Calculated properties

ordered Hf0.5Ti0.5O2 in Pmmm, under biaxial strain of -2% in the (001) plane; DFT (PBE); calculated band gap: 1.92 eV; vs measured: Hf0.5Ti0.5O2 (orthorhombic, Pbcn): optical gap 3.42 eV (film, annealed, indirect allowed transition, XPS Hf:Ti 0.38:0.62, optical absorption)
PtAsF, free-standing 2D crystal; r2SCAN meta-GGA; lowest optical phonon at the zone centre (negative if imaginary): 180.8 cm⁻¹
AlGaIn2S6 in R3; DFT (PBE); volume: 20.4 Å³/atom
SnZrPb2O6 in Pmm2, ε_[100] = +1.5%, uniaxial; DFT (PBE); energy relative to the unstrained cell: 1.726 meV/atom; uniaxial stress, positive in tension: 2.661 GPa
YLuO3 in R-3c; DFT (PBEsol); density: 7.671 g/cm³; lattice constant a: 5.770 Å; lattice constant c: 14.05 Å; mean distance from the Y site to its 3 nearest neighbours: 2.154 Å
NaK5S3 in P-62m; DFT (PBEsol) (remark: doubtful: it includes the strain energy of another functional's geometry); formation energy: -0.91 eV/atom
AlLuSc2O6 in R3; RPBE (remark: doubtful: it includes the strain energy of another functional's geometry); formation energy: -3.13 eV/atom
cubic GaMn3 in Fm-3m, ε = +4.5% along [110], all other strain components zero; DFT (PBEsol); net magnetic moment: 0.01 μB/atom; vs measured: GaMn3 (cubic D0_3, Fm-3m): saturation moment per atom 0.133 μB (film, 300 K, on V-buffered MgO, possible atomic disorder)
cubic rubidium cadmium chloride in Pm-3m, cell parameters taken from CsCdCl3; r²SCAN0; calculated smallest direct gap: 4.825 eV
ordered W0.25Mo0.75N in P-6m2, strained +3.6% in shear between [11-20] and [1-100]; PET-OMAD-S (machine-learned potential); energy relative to the unstrained cell: 6.812 meV/atom; shear stress: 6.357 GPa
InSe (indium monoselenide) in R3m; PBE+D3; volume: 30.7 Å³/atom
ordered WGe0.5Si1.5 in Cmmm; PET-OMAD-S (machine-learned potential); shear modulus (Hill average): 161.0 GPa; Young's modulus (Hill average): 384.1 GPa
Mg2PBr in R3m; SevenNet-0+D3(BJ) (machine-learned potential); formation energy: -0.84 eV/atom
ZnCd5S6 in Cm; r2SCAN meta-GGA; calculated band gap: 1.64 eV
ordered InP0.25As0.75 in R3m; PET-OMat-S+D3(BJ) (machine-learned potential); bulk modulus: 56 GPa
KScZr2O6 in Amm2, on the lattice of KScRu2O6; DFT (PBE); mean distance to the nearest neighbour: 2.016 Å; mean distance from the Zr site to its 6 nearest neighbours: 2.008 Å
AsMnSe3 in C2/m; rev-vdW-DF2; net magnetic moment: 0.00 μB/atom
Sb2SeTe2, free-standing 2D crystal, biaxially strained in plane by -1.5%; PBE+D3 (remark: doubtful); electron affinity: 4.47 eV
Ta4CN in P31m; DFT (PBE); density of states within about 0.4 eV of the Fermi level: 0.329 states/eV per atom
MoSeTe in P-6m2, -3% biaxial strain in the (0001) plane; HSE06@PBE; calculated band gap: 0.85 eV
TiVGe4 in F222, -0.8% uniaxial strain along [100]; DFT (PBE); density of states within about 0.2 eV of the Fermi level: 0.456 states/eV per atom; energy relative to the unstrained cell: 0.596 meV/atom; uniaxial stress, positive in tension: -1.441 GPa
NbTi4N5 in I4/m; r2SCAN meta-GGA; lattice constant a: 6.761 Å; lattice constant c: 4.282 Å; density: 6.013 g/cm³; mean distance to the nearest neighbour: 2.112 Å; shortest distance from Ti to its first shell of neighbours: 2.105 Å; longest distance from Ti to its first shell of neighbours: 2.178 Å
Li3PS2Se2 in Fmm2; DFT (PBE); lowest optical phonon at the zone centre (negative if imaginary): 59.94 cm⁻¹; mean electronic relative permittivity: 4.832
Ta2HfPbSe8 in Cm, cell parameters taken from PbTiTa2Se8; DFT (PBE) (remark: doubtful: the gap is so narrow that the bands may be crossed or inverted); calculated smallest direct gap: 0.614 eV